Simulation summary

| Formula | Symmetry | Case | Method | Remark | Result |
|---|---|---|---|---|---|
| NaLi3B4C4 | P-6m2 | - | HSEsol | - | B0 158 GPa |
| Y4In2O9 | Cm | - | TM | doubtful: it includes the strain energy of another functional's geometry | ΔHf -2.97 eV/atom |
| Ba2IrNiZn6 | R-3m | (11-20) surface, 13.2 Å film | HSE | - | density of states N(E) averaged over approximately EF ± 0.2 eV 0.331 states/eV per atom |
| TaCoAl2 | P4/mmm | (110) slab, 12.0 Å film | GGA-PBEsol | - | E_surf 2.35 J/m² |